## NbMo₄Si (No. 38)
DFT (PBEsol) results
calculated band-gap energy: 0.00 eV

## ZnTiTa (P4/nmm)
HSE12s results
calculated band-gap energy: 0.00 eV

## Sn₆S₂SeTe₃ (No. 12), fixed Pb₆S₂SeTe₃ cell
HSE06 hybrid DFT results
calculated band-gap energy: 0.30 eV

## L10 NiFe, ε = +3% along [100], all other strain components zero
DFT-LDA results
calculated band-gap energy: 0.00 eV

## ordered Hf₀.₅Zr₀.₅Co₂ (No. 216)
r2SCAN meta-GGA results
calculated band-gap energy: 0.00 eV

## Y₄RuCo (No. 97), fixed Sc₄RuCo cell
HSE03 results
calculated band-gap energy: 0.00 eV

## ordered AlSb₀.₂₅As₀.₇₅ (No. 215)
LC-ωPBE results
calculated band-gap energy: 5.47 eV

## ordered K₀.₅Li₀.₅CuBr₂ (No. 23), under uniaxial strain of -0.5% in the [010] direction
r2SCAN meta-GGA results
calculated band-gap energy: 2.30 eV